| Compound | Space group | System | Theory | Remark | Result |
|---|---|---|---|---|---|
| Ta11W | Cmmm | (010) surface, 13.9 Å film | hybrid DFT (HSE06) | - | vacuum work function 4.90 eV |
| (11-20)-oriented Co2NiAl surface | R3m | 6.4 Å thick | DFT (r2SCAN) | - | DOS near E_F (about ±0.2 eV) 0.748 states/eV per atom; spin polarization around the Fermi energy -45.36 %; maximum atom-resolved spin moment 2.097 μB |
| CaLa9Y2 | P4/mmm | neutral yttrium monovacancy (V_Y), relative to the pure elements, supercell of 24 atoms | r²SCAN+SOC | doubtful: it includes the strain energy of another functional's geometry | defect formation energy 1.25 eV |
| Fe3Co2Ni5 | P3m1 | zinc at the cobalt position (Zn_Co) (next to 6 Co and 6 Ni), dopant: Zn, 25% | DFT (PBEsol) | - | DOS near E_F (about ±0.4 eV) 1.279 states/eV per atom; spin polarization around the Fermi energy -26.44 %; M_tot per cell 24.13 μB; maximum atom-resolved spin moment 2.389 μB |
| B2 CoAl | Pm-3m | Mn substituting for Al, 1 in 16 | DFT (PBEsol) | - | DOS near E_F (about ±0.4 eV) 0.502 states/eV per atom; spin polarization around the Fermi energy 18.59 %; M_tot per cell 4.918 μB; maximum atom-resolved spin moment 3.012 μB |
| CsO4I | I4_1/amd | - | MACE-MPA-0 (machine-learned potential) | - | bulk modulus 13 GPa |
| (010)-oriented Cs2CdAsH surface | P2_1/m | 4.5 Å thick | hybrid DFT (HSE06) | - | calculated E_g^dir 1.811 eV |
| (100)-oriented BaRhPdSb2 surface | P4/nmm | 4.7 Å thick | HISS | - | vacuum work function 3.50 eV |
| Sc4CSe3 | Cmmm | - | DFT-LDA | - | formation enthalpy -1.58 eV atom⁻¹ |
| LaYPdCu | F-43m | (110) surface, 7.5 Å film | DFT (PBEsol) | - | surface energy γ 0.99 J/m² |
| HfWSi2C4 | P3m1 | aluminum at the silicon position (Al_Si) (site 1 of 2), 1 in every 8 substituted | r²SCAN+SOC | - | DOS near E_F (about ±0.4 eV) 0.313 states/eV per atom |
| ZnBeS₂ | I4̄2d, No. 122 | boron replacing zinc, 1 in 8 | DD-r²SCANH | doubtful | M_tot per cell 1 μB |
| Y3Pd2Ga | P4/mmm | - | optPBE-vdW | - | cell volume per atom 22.3 Å³ per atom |
| CsCdN3O6 | R3 | - | OFR2 | - | calculated widest band gap in the vicinity of the Fermi level 2.578 eV; calculated occupied-unoccupied gap 2.578 eV |
| ordered Mg0.25Zn0.75O | Pmc2_1 | nitrogen at the oxygen position (N_O) (site 1 of 4), dopant: N, 6.25% | DFT (r2SCAN) | - | M_tot per cell 1.001 μB; maximum atom-resolved spin moment 0.536 μB |
| NbCr2W2 | Cm | - | DFT (r2SCAN) | - | calculated bandgap energy 0.00 eV |
| HgIn2PbICl3 | Cm | - | DFT (r2SCAN) | - | hole effective mass (harmonic mean over directions) 0.712 m₀; formation energy referenced to the C2/m phases of HgIn2PbCl4 and HgIn2PbI4 5.679 meV/atom |
| palmierite-type strontium orthovanadate | - | lead at the strontium position (Pb_Sr) (10-fold site), 1 in every 6 substituted | DFT (r2SCAN) | - | ΔE_sub 4.59 eV |
| Zr6NbC7 | R-3m | neutral zirconium monovacancy (V_Zr) (site 2 of 3), 42-atom host supercell | DFT (r2SCAN) | doubtful: the cell's symmetry or starting geometry may have kept it from a lower structure | mean outward displacement of first-shell atoms from the defect site 0.131 Å; largest atomic shift in the host crystal 0.141 Å |
| In6TeS2Se3 | Cm | 2D form, 2 layers thick | DFT (r2SCAN) | - | calculated bandgap energy 1.52 eV |
| BaRh2Zn2 | I4/mmm | - | r²SCAN+SOC | doubtful: it includes the strain energy of another functional's geometry | formation enthalpy -0.32 eV atom⁻¹ |
| SrAu2In | P63/mmc | (10-10) surface, 4.1 Å film | hybrid DFT (HSE06) | - | DOS near E_F (about ±0.2 eV) 0.425 states/eV per atom |
| CuInTe2 | I-42d | Ni substituting for Cu, 1 in 10 | PBEsol+DMFT | - | max. long-lived d moment (PM state) 0.899 μB; largest instantaneous d-shell magnetic moment 1.042 μB |
| WMo3S4Te4 | P-6m2 | neutral molybdenum monovacancy (V_Mo) (next to 6 Te), 48-atom host supercell | r²SCAN+rVV10 | - | calculated occupied-unoccupied gap 0.000 eV |
| In5AlAs4Sb2 | Pm | - | hybrid DFT (HSE06) | - | calculated bandgap energy 0.20 eV |
| LaOs2GaCuC | P4mm | - | rev-vdW-DF2 | - | DOS near E_F (about ±0.4 eV) 0.457 states/eV per atom |
| (111)-oriented Ti6Ga2O surface | Fm-3m | 18.5 Å thick | MACE-MPA-0 (machine-learned potential) | - | surface energy γ 2.05 J/m² |
| (100)-oriented SrCo2Ga2 surface | I4/mmm | 8.3 Å thick | DFT-LDA | doubtful: it includes the strain energy of another functional's geometry | surface energy γ 1.56 J/m² |
| ZnSbI | P2_1/m | - | rev-vdW-DF2 | - | median optical excitation energy 3.631 eV |
| CrTiTaC3 | Cm | neutral tantalum monovacancy (V_Ta) (site 2 of 2), relative to the pure elements, supercell of 24 atoms | DFT (r2SCAN) | doubtful | defect formation energy 6.78 eV |
| Hf2CoSn | P2_1/m | - | DFT (r2SCAN) | - | lattice parameter along the a axis 5.707 Å; b 3.671 Å; unit cell dimension c 7.754 Å; D_calc 11.43 g/cc; mean nearest-neighbour (NN) spacing 2.587 Å; average distance between Sn and its 9 nearest neighbours 2.923 Å |
| LaAl2C2 | P-3m1 | - | DFT (r2SCAN) | - | lattice parameter along the a axis 3.498 Å; unit cell dimension c 6.597 Å |